Computed values

Calculations on AgAsSbSe glass (atomic ratio Ag:As:Sb:Se = 15:15:20:50) with r2SCAN with HSE06's shift (remark: a learned potential made the glass; this method failed a lab check: Tauc gap, between like materials) yield a calculated E_Tauc of 1.11 eV.
With r²SCAN, we obtain for amorphous Co84Hf16 (remark: a learned potential made the glass) a density of 10.43 g/cm^3, an average coordination number Z of 12.5, an avg. bond length of 2.608 angstrom and a formation energy of -0.0411 eV per atom.
Calculations on amorphous As30Ge18Te52 with r²SCAN (remark: a learned potential made the glass) yield an ε(0) of 19.9.
Calculations on amorphous Si14Ge5Te45Se36 with r2SCAN with HSE06's shift (remark: a learned potential made the glass; this method failed a lab check: Tauc gap, between like materials) yield a calculated E_Tauc of 0.932 eV.
With r²SCAN, we obtain for Si–K–B–O glass (22.2 at.% Si, 12.1 at.% K, 6.1 at.% B and 59.6 at.% O) (remark: a learned potential made the glass) an ε(0) of 5.99.
Calculations on amorphous Si65B35 oxynitride with 20% N with r2SCAN+rVV10 (remark: a learned potential made the glass) yield a density of 2.263 g/cm^3, a Young's modulus (Y) of 79.1 GPa, an average number of nearest neighbors per cation of 3.61, an avg. bond length of 1.576 angstrom and a formation energy of -2.40 eV per atom.
With a learned potential, we obtain for amorphous Ge19Ga13S40.8Te27.2 a density of 4.023 g/cm^3, a number density n of 34.29 atoms/nm³ and a MCN of 2.766.
Calculations on Hf–Al–Ta–O glass (19.9 at.% Hf, 8.1 at.% Al, 5.7 at.% Ta and 66.3 at.% O) with r2SCAN with HSE06's shift (remark: a learned potential made the glass) yield a calculated E_Tauc of 5.02 eV and a refractive index at 633 nm of 2.029.
With HSE06, we obtain for amorphous Sb24Ge11.5Se64.5 (remark: a learned potential made the glass) a calculated gap without tail states of 2.01 eV.
With r2SCAN+rVV10, we obtain for GePTeSe glass (atomic ratio Ge:P:Te:Se = 15:10:35:40) (remark: a learned potential made the glass) a density of 4.640 g/cm^3, a Young's modulus (Y) of 16.6 GPa, an average coordination number Z of 2.45, an avg. bond length of 2.490 angstrom and a formation energy of -0.0206 eV per atom.
With r2SCAN with HSE06's shift, we obtain for GeSeS glass (atomic ratio Ge:Se:S = 50:5:45) (remark: a learned potential made the glass; this method failed a lab check: Tauc gap, between like materials) a calculated E_Tauc of 0.748 eV.
With r²SCAN, we obtain for Si–B–O–N glass (31.7 at.% Si, 7.9 at.% B, 30.2 at.% O and 30.2 at.% N) (remark: a learned potential made the glass) an ε(0) of 5.73.
Calculations on GeSbTeSe glass (atomic ratio Ge:Sb:Te:Se = 21:15:29:35) with r2SCAN with HSE06's shift (remark: a learned potential made the glass) yield a refractive index at 1550 nm of 3.442.
With r2SCAN+rVV10, we obtain for AsTeSe glass (atomic ratio As:Te:Se = 18:33:49) (remark: a learned potential made the glass) a density of 4.908 g/cm^3, a Young's modulus (Y) of 16.4 GPa, an average coordination number Z of 2.28, an avg. bond length of 2.548 angstrom and a formation energy of 0.0497 eV per atom.
With r2SCAN+rVV10, we obtain for Hf–Ti–W–O glass (15.8 at.% Hf, 10.4 at.% Ti, 5.4 at.% W and 68.5 at.% O) (remark: a learned potential made the glass) a density of 7.013 g/cm^3, a Young's modulus (Y) of 107 GPa, an average number of nearest neighbors per cation of 5.94, an avg. bond length of 2.016 angstrom and a formation energy of -3.26 eV per atom.
With a learned potential, we obtain for La–Si–Ta–O glass (18 at.% La, 15.4 at.% Si, 2.5 at.% Ta and 64.1 at.% O) a density of 4.953 g/cm^3, a number density n of 67.70 atoms/nm³ and a coordination number averaged over all cations of 5.83.
With r²SCAN, we obtain for amorphous Co44Fe40Zr16 (remark: a learned potential made the glass) a density of 7.953 g/cm^3, an average coordination number Z of 12.5, an avg. bond length of 2.657 angstrom and a formation energy of -0.0108 eV per atom.
With r²SCAN, we obtain for amorphous Ti39Hf37Zr24 oxide (remark: a learned potential made the glass) an ε(0) of 20.8.
With r2SCAN+rVV10, we obtain for Si–B–O–N glass (30.9 at.% Si, 8.2 at.% B, 34.7 at.% O and 26.2 at.% N) (remark: a learned potential made the glass) a density of 2.517 g/cm^3, a Young's modulus (Y) of 128 GPa, an average number of nearest neighbors per cation of 3.76, an avg. bond length of 1.641 angstrom and a formation energy of -1.97 eV per atom.
Calculations on GeAsSbTe glass (atomic ratio Ge:As:Sb:Te = 38:12:16:34) with r2SCAN+rVV10 (remark: a learned potential made the glass) yield a density of 5.532 g/cm^3, a Young's modulus (Y) of 31.9 GPa, an average coordination number Z of 3.11, an avg. bond length of 2.667 angstrom and a formation energy of 0.0857 eV per atom.
Calculations on Si–Al–O glass (21.4 at.% Si, 14.3 at.% Al and 64.3 at.% O) with r²SCAN (remark: a learned potential made the glass) yield an ε(0) of 4.72.
Calculations on Si–La–O–N glass (30.2 at.% Si, 7.5 at.% La, 43.6 at.% O and 18.7 at.% N) with HSE06 (remark: a learned potential made the glass) yield a calculated band gap E_g including band-tail states of 4.36 eV.
Calculations on GeAsSe glass (atomic ratio Ge:As:Se = 45:6:49) with r²SCAN (remark: a learned potential made the glass) yield an ε(0) of 16.7.
Calculations on Si–B–O–N glass (27.7 at.% Si, 13.6 at.% B, 24.7 at.% O and 34.1 at.% N) with r2SCAN with HSE06's shift (remark: a learned potential made the glass) yield a calculated E_Tauc of 4.73 eV and a refractive index at 633 nm of 1.808.